Formula & Space group & Case & Functional & Remark & Average volume per atom [Å³ per atom] \\
\hline
monoclinic Zr$_{4}$Se$_{3}$S$_{5}$ & No. 8 & - & GFN1-xTB (tight binding) & doubtful: it relaxed to a cell whose proportions differ from the given one's by over 8% & 23 \\
orthorhombic In$_{4}$PNSb$_{2}$ & No. 38 & - & HSE06 & - & 27 \\
orthorhombic AlGa$_{3}$P$_{3}$As & No. 25 & - & HSE06 & - & 21 \\
cubic titanium silicide (Ti$_{3}$Si) & No. 223 & - & PBEsol & - & 15 \\
NbPd2 & I4/mmm & - & HSEsol & - & 15 \\
Li2TaNbO6 & Amm2 & -0.5% biaxial strain in the (001) plane & revTPSS & - & 14 \\
tetragonal Al$_{4}$P$_{3}$As & No. 115 & +2% equibiaxial strain in (001) & rSCAN & - & 21 \\
In5Ga2As3Sb4 & R3m & - & PET-MAD-S 1.6 (machine-learned potential) & - & 30 \\
tetragonal hafnium telluride (HfTe) & No. 109 & - & HSE12s & - & 23 \\
monoclinic antimony monohydride & No. 11 & - & HSE06+D3(BJ) & - & 19 \\
monoclinic Bi$_{2}$BaS$_{3}$O$_{3}$ & No. 8 & - & r2SCAN & - & 22 \\
tetragonal Ga$_{2}$GeS & No. 122 & - & r2SCAN & - & 22 \\
orthorhombic cesium calcium sulfide (Cs$_{2}$CaS$_{2}$) & No. 72 & - & r2SCAN & - & 38 \\
cubic Be$_{2}$Cu intermetallic & No. 227 & - & HISS+SOC & - & 9 \\
tetragonal palladium silver silicide (Pd$_{5}$AgSi) & No. 123 & - & HSE06 & - & 15 \\
tetragonal V$_{8}$Pd intermetallic & No. 139 & at a pressure of 3 GPa & r2SCAN & - & 13 \\